{"formula": "Cd₃GaSb₃", "sg": "P2₁", "xc": "r²SCAN+rVV10", "volume [Å³/atom]": 29.6}
{"formula": "inverse spinel Co₂O₄Sn", "sg": "Imma", "xc": "r²SCAN", "volume [Å³/atom]": 11.5}